Compound & Space group & System & Method & Remark & Result & observed \\
\hline
Al$_5$Ti$_2$Zr & I4/mmm, #139 & - & r2SCAN+SOC & - & mean density of states in a window of roughly ±0.4 eV centred on E$_F$ 0.480 states/eV per atom & - \\
Be$_4$CdS$_2$Te$_6$Zn$_3$ & Fmm2, #42 & - & MACE-MPA-0 (machine-learned potential) & - & average volume per atom 24.6 A^3/atom & - \\
FLaS & P$\bar{6}$m2, #187 & oxygen-on-fluorine substitution (O$_{F}$), 1-in-18 replacement & HSE06 & - & calculated width of the largest electronic gap close to E$_F$ 2.555 eV & undoped FLaS (tetragonal, PbFCl type, P4/nmm): optical gap = 3.0 eV (diffuse reflectance) \\
Ag$_2$F$_8$PdSn & P$\bar{1}$, #2 & - & vdW-DF2 & - & average electron effective mass 0.93 m_e & - \\
GeNb$_4$Pd$_4$Si$_3$ & Pm, #6 & - & r2SCAN & - & average distance between Si and its 9 nearest neighbours 2.598 Å; average distance between Ge and its 9 nearest neighbours 2.637 Å & - \\
Cr$_2$MnO$_8$W & Cmmm, #65 & (100) slab, 9.5 Å thick film & PBEsol & not the ground state & calculated E$_{gap}$ 0.00 eV & - \\
Bi$_3$O$_2$S$_4$Sb & Cm, #8 & - & vdW-DF3-opt1 & doubtful: it includes the strain energy of another functional's geometry & ΔH$_{mix}$ relative to Bi$_2$OS$_2$ (C2/m) and Sb$_2$OS$_2$ (C2/m) 15.23 meV atom⁻¹ & - \\
GeSeO & P31 & - & r2SCAN & - & ΔH$_{mix}$ relative to GeO$_2$ (P3121) and GeSe$_2$ (P3121) 85.99 meV atom⁻¹ & - \\
BaYF5 & P4/mmm & Gd substituting for Y, 1 in 4 & PBEsol+SOC & - & net spin magnetic moment per cell 6.955 Bohr magnetons; largest atomic spin magnetic moment 6.752 Bohr magnetons; maximum absolute site-resolved orbital moment m$_{orb}$ 0.014 Bohr magnetons & - \\
Co$_2$Ge$_2$VW & Pmn2$_1$, #31 & - & r2SCAN & - & theoretical density 10.72 g/cm^3; average nearest-neighbor distance ⟨d$_{NN}$⟩ 2.380 Å; length of lattice vector a 3.604 Å; b-axis length 6.121 Å; unit-cell parameter c 6.994 Å; average distance between V and its 11 nearest neighbours 2.711 Å & - \\
Zn12Sb5As3O24 & P1 & - & HSE06 & - & calculated E$_{gap}$ 4.50 eV & - \\
Sr2TaRuO6 & Fm-3m & Nb substituting for Ta, 1 in 4 & PBEsol & - & mean density of states in a window of roughly ±0.4 eV centred on E$_F$ 0.372 states/eV per atom; spin polarisation near the Fermi level -28.81 %; net spin magnetic moment per cell 3.089 Bohr magnetons; largest atomic spin magnetic moment 0.601 Bohr magnetons & - \\
S$_4$V$_5$ & I4/m, #87 & chlorine-on-sulfur substitution (Cl$_{S}$), 1-in-12 replacement & PBEsol & - & substitutional energy 1.67 eV & - \\
CrFe4Ir & F-43m & neutral O interstitial, 24-atom cell & PBEsol & doubtful: the cells may differ in a second way, such as a distortion that only some of them made, so their differences needn't come from the stated change & mean density of states in a window of roughly ±0.4 eV centred on E$_F$ 1.178 states/eV per atom; spin polarisation near the Fermi level -0.44 %; net spin magnetic moment per cell 2.744 Bohr magnetons; largest atomic spin magnetic moment 1.396 Bohr magnetons & - \\
cubic Li$_2$S & - & (110) slab, 4.0 Å thick film & HSE06@PBE & - & valence band maximum below the vacuum level 5.93 eV & - \\
FeLa$_2$LiO$_6$ & R$\bar{3}$, #148 & yttrium-on-lanthanum substitution (Y$_{La}$), 1-in-8 replacement & HSE06 & not the ground state & substitutional energy 0.33 eV & - \\
Al$_{11}$Ti$_5$ & P4mm, #99 & neutral missing aluminum atom (v$_{Al}$) (site 5 of 7), 32-atom simulation cell & r2SCAN & - & mean density of states in a window of roughly ±0.4 eV centred on E$_F$ 0.474 states/eV per atom & - \\
Cr2RhN & R3m & (11-20) surface, 4.0 Å film & HSE06 & - & WF 4.02 eV & - \\
BiCuSr & P4/nmm, #129 & lanthanum-on-strontium substitution (La$_{Sr}$), 1-in-8 replacement & r2SCAN & - & substitutional energy -0.10 eV & - \\
Ag$_2$CdS$_3$SeSn & Cm, #8 & cobalt-on-silver substitution (Co$_{Ag}$), 1-in-8 replacement & r2SCAN+rVV10 & doubtful: the moment doesn't fit the electron count, so bands are partly filled on this k-mesh & net spin magnetic moment per cell 2.167 Bohr magnetons; largest atomic spin magnetic moment 1.964 Bohr magnetons & - \\
NiPt$_4$V$_5$ & P4/mmm, #123 & (101) slab, 5.3 Å thick film & r2SCAN & - & surface energy σ 2.45 J m⁻² & - \\
Au$_6$CuIn$_2$ & P4$_2$/mnm, #136 & (001) slab, 8.0 Å thick film & PET-OMat-S (machine-learned potential) & - & surface energy σ 0.82 J m⁻² & - \\
Al$_6$BP$_7$ & R3m, #160 & neutral missing phosphorus atom (v$_{P}$) (site 4 of 7), relative to the pure elements, supercell of 56 atoms & PBEsol & doubtful & E$_f$ 3.75 eV & - \\
B$_4$H$_{16}$LiY & P$\bar{4}$2m, #111 & - & HSE06+D3(BJ) & - & calculated width of the largest electronic gap close to E$_F$ 6.930 eV; calculated energy of the lowest unoccupied state relative to the highest occupied state 6.930 eV & - \\